formula & case & functional & remark & ΔrE for separately adsorbed species [eV] \\
\hline
Ir(cyclo[CH2CH2CHCHCH2CHCHCH])(ethylcyclopentadienyl)* → Ir(ethylcyclopentadienyl)* + cyclo[CH2CH2CHCHCH2CHCHCH]* on the Ir(100) surface & - & r2SCAN+rVV10//rev-vdW-DF2 & this method puts whole depositions too far uphill; an adsorbate's ring lies on the surface, and has nearly left its metal & -1.18 \\
CH3CH2I* → CH2CH2I* + H* on Cp-precovered Rh(111) (1.9 Cp/nm²) & 1.57 nm² surface supercell & RPBE//rev-vdW-DF2 & not checked against measurements; an adsorbed state may be short-lived & 0.34 \\